{"compound": "tetragonal Ni₂Co₃", "space_group": "P4/mmm, tetragonal", "system": "+1.5% equibiaxial strain in (110)", "method": "PET-OMat-S (machine-learned potential)", "strain energy [meV atom⁻¹]": 3.157, "average in-plane stress (σ_xx + σ_yy)/2 (tensile > 0) [GPa]": 2.960}
{"compound": "B6As", "space_group": "R-3m", "system": "+1.5% shear strain between [0001] and [11-20]", "method": "PBEsol", "ε_s": 8}
{"compound": "tetragonal Al₃Zn₅La₂", "space_group": "P-4m2, tetragonal", "method": "r²SCAN+SOC", "enthalpy of formation [eV/atom]": -0.4}
{"compound": "tetragonal Mg₄SSe₂Te", "space_group": "I-42m, tetragonal", "method": "r2SCAN", "enthalpy of formation [eV/atom]": -1.4}